[PBEsol] Li2UBr6(010) [C2/m, monoclinic], 11.7 Å slab (remark: doubtful: the gap is so narrow that the bands may be crossed or inverted): calculated bandgap energy = 0.09 eV